Task: estimate the DFT-PBEsol result for Bi2 Hf6 Sn1 in P6̄2c (remark: doubtful: a label or description may not fit the structure that was computed).
Answer: energy measured from that of the P6̄2m ordering with an unlike-pair fraction of 50% 30.76 meV atom⁻¹

Task: estimate the mBEEF result for As2 Mg6 Mn1 in P6̄2c (remark: not the ground state; doubtful: it includes the strain energy of another functional's geometry).
Answer: energy measured from that of the P6̄2m ordering with an unlike-pair fraction of 50% 41.10 meV atom⁻¹

Q: What does HSE03 give for Ge1 Ru3 Si2 Zr3 in P6̄2m (P6̄2m site ordering, fraction of unlike pairs = 42%) (remark: doubtful: it includes the strain energy of another functional's geometry)?
A: The energy measured from that of the P6̄2m ordering with an unlike-pair fraction of 50% is -52.53 meV atom⁻¹.

Task: estimate the DFT-PBEsol result for Al6 Co1 Ge2 in P6̄2m (P6̄2m site ordering, fraction of unlike pairs = 42%) (remark: doubtful: a label or description may not fit the structure that was computed).
Answer: energy measured from that of the P6̄2m ordering with an unlike-pair fraction of 50% 153.8 meV atom⁻¹

Task: estimate the MACE-MPA-0 (machine-learned potential) result for Bi2 Ge1 Zr6 in P6̄.
Answer: energy measured from that of the P6̄2m ordering with an unlike-pair fraction of 50% 91.75 meV atom⁻¹

Task: estimate the DFT (LDA) result for Ge1 Sb2 Zr6 in P6̄2m (P6̄2m site ordering, fraction of unlike pairs = 42%) (remark: doubtful: it includes the strain energy of another functional's geometry).
Answer: energy measured from that of the P6̄2m ordering with an unlike-pair fraction of 50% 79.79 meV atom⁻¹

Task: estimate the PET-MAD-S 1.6 (machine-learned potential) result for As2 Ge1 Hf6 in P6̄.
Answer: energy measured from that of the P6̄2m ordering with an unlike-pair fraction of 50% 0.222 meV atom⁻¹